Crystal	Symmetry	Case	Functional	Result	expt.
monoclinic Si3CSn2	No. 8	(010) surface, 7.7 Å film	r2SCAN+SOC	WF 4.7 eV	-
orthorhombic ordered Ta0.6Nb0.4C	No. 71	(010) surface, 8.9 Å film	HSE	WF 3.4 eV	-
triclinic NiMg11Sr	No. 2	neutral point defect Vac_Mg (next to 10 Mg), 26-atom cell	r²SCAN	DOS near EF (about ±0.4 eV) 0.505 states/eV per atom	-
orthorhombic CrLi5Cl8	No. 65	neutral point defect Cr_Li (site 2 of 2), 28-atom cell	GGA-PBEsol	calculated energy separation between the highest filled and lowest empty states 0.000 eV	-
monoclinic Ga3La	No. 12	(010) surface, 10.6 Å film	HSEsol	calculated VBM–CBM gap 0.0 eV	-
tetragonal SnLa2Ge2	No. 127	neutral point defect Vac_Sn, 30-atom cell, from the pure elements	r²SCAN	defect formation enthalpy ΔHf 0.9 eV	-
InGa3Al4SbAs7	P1	-	HSE	volume 24 Å^3/atom	-
monoclinic Sn2Cd2PbTe5	No. 8	-	GGA-PBEsol	volume 30 Å^3/atom	-
trigonal Cu2YAs2	No. 164	(11-20) surface, 4.0 Å film	DFT-LDA	WF 4.5 eV	-
triclinic MnMg2I3Br3	No. 1	-	HSE	magnetic moment per atom 0.6 μB per atom	-
MAX-phase GaTa2C	-	point defect Zn_Ta, 1 in 16	r²SCAN	DOS near EF (about ±0.4 eV) 0.308 states/eV per atom	-
rhombohedral Cu5Co3	No. 166	-	GGA-PBEsol	min. optical phonon freq. at Γ (imag. as negative) 49.52 cm-1	-
1T-TiS2	-	point defect Ce_Ti, 1 in 9	r2SCAN+rVV10	substitutional energy -0.2 eV	-
rhombohedral Al3Cu4	No. 160	point defect Zn_Al (site 3 of 3), 4.76% Zn	DFT-LDA	DOS near EF (about ±0.4 eV) 0.291 states/eV per atom	-
akimotoite (MgSiO3)	-	point defect Sb_Mg, 1 in 14	TASK	calculated maximum gap around the Fermi energy 2.448 eV; calculated energy separation between the highest filled and lowest empty states 1.975 eV	undoped MgSiO3 (enstatite, Pbca): band gap = 8.8 eV (300 K, normal-incidence specular reflectance)
monoclinic In2Ba6O	No. 14	neutral point defect Vac_Ba (site 2 of 3), 36-atom cell	DFT-LDA	DOS near EF (about ±0.4 eV) 0.949 states/eV per atom	-